Calculated properties

crystal, functional, valence offset (film less substrate) [eV], conduction offset (film less substrate) [eV]
"P4₂/mnm SnO₂(101) covered by P3̄m1 SrMg₂Sb₂(101̄1), fit 2", r2SCAN+rVV10 with HSE06 band edges, 3.00, 1.44